| Formula | Functional | Remark | Transition level ε(+/0) measured from the VBM [eV] | Donor ionization energy (+/0) [eV] | (+1/0) charge transition level relative to the vacuum level [eV] | Acceptor ionization energy (0/-) [eV] | Transition level ε(0/-) measured down from the CBM [eV] | (0/-1) charge transition level relative to the vacuum level [eV] |
|---|---|---|---|---|---|---|---|---|
| C on Se's site beside C on Se's site in the same plane in free-standing monolayer 2H-WSe2 | HSE06 | such values missed their lab check | -0.23 | 2.31 | -5.71 | 1.21 | 0.87 | -4.27 |